DFT results

* MgZnSe2 [P-4m2, no. 115], phosphorus at an interstitial site, an ordered alloy: r2SCAN+rVV10 shortest P–Zn bond length, q = +1 2.25 Å, shortest P–Se bond length, q = 0 2.23 Å, shortest P–Zn bond length, q = -1 2.23 Å
* MgZn3Se4 [P-43m, no. 215], phosphorus at an interstitial site, an ordered alloy: HSE06 shortest P–Zn bond length, q = +1 2.27 Å, shortest P–Se bond length, q = 0 2.19 Å, shortest P–Se bond length, q = -1 2.27 Å